PET-OMat-S (machine-learned potential) predicts that FeAuB8 in C2/m, #12 has a G_VRH of 104.1 GPa, a Young's modulus (Voigt–Reuss–Hill average) of 263.4 GPa, a ν (Hill average) of 0.265, a polycrystalline P-wave velocity of 6.970 km/s, a polycrystalline shear wave velocity of 3.943 km/s and a θD from the mean sound velocity of 642.0 K.
PBEsol predicts that Mg3Zn2Se5 in I4/mmm has a G_VRH of 43.50 GPa, a Young's modulus (Voigt–Reuss–Hill average) of 108.3 GPa, an elastic constant C11 of 130.8 GPa, an elastic constant C12 of 40.52 GPa, an elastic constant C13 of 40.96 GPa and an elastic constant C33 of 130.1 GPa.
MACE-MPA-0+D3(BJ) (machine-learned potential) predicts that Sc2Ga2AlN5 in C2/m has a G_VRH of 103.2 GPa, a Young's modulus (Voigt–Reuss–Hill average) of 267.0 GPa, a ν (Hill average) of 0.294, a polycrystalline P-wave velocity of 8.092 km/s, a polycrystalline shear wave velocity of 4.372 km/s and a θD from the mean sound velocity of 673.4 K.
PET-OMat-S (machine-learned potential) gives TaSbO5 in Pmc21, #26 a G_VRH of 71.18 GPa, a Young's modulus (Voigt–Reuss–Hill average) of 188.7 GPa, a ν (Hill average) of 0.326, a polycrystalline P-wave velocity of 6.549 km/s, a polycrystalline shear wave velocity of 3.330 km/s and a θD from the mean sound velocity of 459.4 K.